DFT results

trigonal Ti2N (P-3m1, #164) / HSE06 hybrid DFT / maximum absolute site-projected moment within Ti spheres: 0.12 μB
Na2BiMoF8 (P2/m) / HSE06 hybrid DFT / maximum absolute site-projected moment within Mo spheres: 1.74 μB
tetragonal CaFeSn2O6 (P42/nmc, #137) / HSE06 hybrid DFT / maximum absolute site-projected moment within Fe spheres: 3.46 μB
trigonal RbPbVCl6 (P312, #149) / HSE06 hybrid DFT / maximum absolute site-projected moment within V spheres: 1.76 μB